Simulation summary

AgIn6Se7 (space group #148) was studied in r²SCAN, where its r2SCAN logarithmically averaged phonon energy ħω_log equals 10.1 meV, its London magnetic penetration depth of the defect-free crystal from r2SCAN equals 59 nm, its r2SCAN superconducting coherence length in the clean limit equals 140 nm, its superconducting gap variation over the Fermi surface (r2SCAN) equals 21 % and its λ⟨ω²⟩ (r2SCAN) equals 98 meV². Within r²SCAN, ScZrN2 (space group #166) is found to have a r2SCAN logarithmically averaged phonon energy ħω_log of 39.4 meV, a London magnetic penetration depth of the defect-free crystal from r2SCAN of 37 nm, a r2SCAN superconducting coherence length in the clean limit of 251 nm, a superconducting gap variation over the Fermi surface (r2SCAN) of 37 % and a λ⟨ω²⟩ (r2SCAN) of 1088 meV². Mg2AgB3 (space group #164) was studied in r²SCAN, where its r2SCAN logarithmically averaged phonon energy ħω_log equals 51.0 meV, its London magnetic penetration depth of the defect-free crystal from r2SCAN equals 48 nm, its r2SCAN superconducting coherence length in the clean limit equals 206 nm, its superconducting gap variation over the Fermi surface (r2SCAN) equals 256 % and its λ⟨ω²⟩ (r2SCAN) equals 2035 meV². Within r²SCAN, HgZn10Tl (space group #141) is found to have a r2SCAN logarithmically averaged phonon energy ħω_log of 8.7 meV, a London magnetic penetration depth of the defect-free crystal from r2SCAN of 49 nm, a r2SCAN superconducting coherence length in the clean limit of 1059 nm and a λ⟨ω²⟩ (r2SCAN) of 73 meV².